Simulation summary

compound; symmetry; case; method; remark; result
Rh₅Pt₇; C2/m, #12; Pd_Pt defect (next to 6 Pt and 6 Rh), 1 out of 21; hybrid DFT (HSE06); -; average DOS within approximately ±0.4 eV of the Fermi level 1.135 states/eV per atom
TiTaRu₂; Cmmm, #65; neutral v_Ru defect (8-fold site), 24-atom simulation cell; DFT (PBEsol); -; average DOS within approximately ±0.4 eV of the Fermi level 0.710 states/eV per atom
BaCa₂Sn(001) surface; Cmcm, #63; slab thickness = 9.0 Å; DFT (r2SCAN); -; "mean nearest-neighbour distance 3.370 Å; height difference between the highest and lowest nuclei in the film 7.950 Å; shortest nearest-neighbor distance 3.191 Å"
PdNiSn4; P21/c; -; BEEF-vdW; -; average DOS within approximately ±0.4 eV of the Fermi level 0.381 states/eV per atom
HgGa₄Sb₄Te; R3m, #160; As_Sb defect (site 3 of 4), 1 out of 16; DFT (r2SCAN); -; substitution energy E_sub -0.17 eV
MgZrRh(100) surface; P4/nmm, #129; slab thickness = 6.5 Å; HSE12s; -; vacuum work function 3.32 eV
K₂SrCd₂O₄(010) surface; C2/m, #12; slab thickness = 5.6 Å; hybrid DFT (HSE06); -; E_vac − E_VBM 4.62 eV
Sc₃Ru₃Ge₂Si; P6̄2m, #189; neutral Hᵢ defect, 27-atom simulation cell; MVS; -; average DOS within approximately ±0.4 eV of the Fermi level 0.311 states/eV per atom
SrCa₂MgAu₄(101̄0) surface; R3̄m, #166; slab thickness = 7.2 Å; hybrid DFT (HSE06); -; calculated bandgap energy 0.00 eV
BiNO₄; Aem2, #39; -; r2SCAN+D3(BJ); -; enthalpy of formation -0.74 eV atom⁻¹
Rb₂Sb₂SSe₃; P1, #1; As_Se defect (site 1 of 3), 1 out of 12; DD-RSH-CAM; doubtful; calculated widest DOS gap near the Fermi level E_F 1.416 eV
Mg₂Au; Pnma, #62; neutral Au_Mg defect (site 2 of 2), supercell size: 24 atoms, chemical potential limit: Au-rich; hybrid DFT (HSE06); doubtful: it includes the strain energy of another functional's geometry; formation energy -0.90 eV
Zr4ZnGa; I422; neutral Zn interstitial, 24-atom cell, from the pure elements; hybrid DFT (HSE06); doubtful: it includes the strain energy of another functional's geometry; formation energy 2.06 eV
Mo₃Ag; Cmmm, #65; -; EAM (force field); -; atomic volume 16.3 Å³/atom
MoTe₂; -; Al_Mo defect in a sheet, 1 out of 12; MACE-MPA-0 (machine-learned potential); -; substitution energy E_sub 1.53 eV
La₃Y₂Au₃; Immm, #71; -; DFT (r2SCAN); -; enthalpy of formation -0.65 eV atom⁻¹